Calculated properties

HSE run on an O vacancy near the interface of amorphous ZrO2 on amorphous SiO2, 5.7 Å into the amorphous ZrO2 from interface 2, at a site bonded to 3 Zr (remark: one site in one model; a lower structure may be missing; this method missed its lab check; includes rebonding) finished: vertical level above valence band of amorphous ZrO2 (charge +2 to +1) = 5.11 eV, relaxation energy after the vertical transition (charge +2 to +1) = 1.71 eV, vertical level above valence band of amorphous ZrO2 (charge +1 to +2) = 1.77 eV, relaxation energy after the vertical transition (charge +1 to +2) = 1.63 eV, mass-weighted displacement ΔQ between the charge states (+2/+1) = 18.0 amu^½ Å
HSE run on extra O atom at an interstitial site near the amorphous ZrO2/amorphous Al2O3 interface, 5.1 Å deep in the amorphous Al2O3 measured from interface #2, number of bonds: 2 to O for charge +2 e, 3 to Al for charge -2 e (remark: one site in one model; a metastable level; the defect moves or rebonds away from this site; its depth differs with its charge; this method missed its lab check; includes rebonding) finished: vertical level above valence band of amorphous ZrO2 (charge +1 to 0) = 3.25 eV, relaxation energy after the vertical transition (charge +1 to 0) = 2.25 eV, mass-weighted displacement ΔQ between the charge states (+1/0) = 14.1 amu^½ Å